DFT results

[HSE] Ba3FeNb2O9 (P-3m1), Ti substituting for Nb, 1 in 6 (remark: doubtful: it includes the strain energy of another functional's geometry): energy of substitution = -0.44 eV
[TM] MgHgTe2 (Pmn21), substitutional indium on the mercury site, 1 out of 8 (remark: doubtful: it includes the strain energy of another functional's geometry): energy of substitution = 0.37 eV
[r²SCAN] YInZnS3 (Cmcm), Cd substituting for Zn, 1 in 6: energy of substitution = 0.58 eV
[DFT-LDA] SrRu2O6 (P-31m), Cl substituting for O, 1 in 18 (remark: doubtful: it includes the strain energy of another functional's geometry): energy of substitution = 1.77 eV
[HSE] MoSi2-type Ti2Pd (I4/mmm), La substituting for Ti, 1 in 18: energy of substitution = 2.04 eV
[GGA-PBEsol] SrZnSb2 (P4/nmm), Ca substituting for Sr, 1 in 8: energy of substitution = 0.23 eV
[MACE-MPA-0 (machine-learned potential)] MoAl5 (R-3c), Zn substituting for Mo, 1 in 8: energy of substitution = 2.34 eV
[AM05] W2O3I4 (P-1), substitutional selenium on the iodine site (site 3 of 3), 1 out of 16 (remark: doubtful: it includes the strain energy of another functional's geometry): energy of substitution = 0.57 eV
[DFT-LDA] Zn3Mo2O9 (P21/m), substitutional bismuth on the zinc site (site 2 of 3), 1 out of 6 (remark: doubtful: it includes the strain energy of another functional's geometry): energy of substitution = 3.06 eV
[HSE] ScBiRu2O6 (R3), Hf substituting for Sc, 1 in 4 (remark: doubtful: it includes the strain energy of another functional's geometry): energy of substitution = -0.24 eV
[PET-OMat-S (machine-learned potential)] UNi4Zn (F-43m), substitutional magnesium on the zinc site, 1 out of 4: energy of substitution = 0.15 eV
[GGA-PBEsol] La4Bi2AsN2 (C2/m), substitutional antimony on the bismuth site, 1 out of 6: energy of substitution = -0.16 eV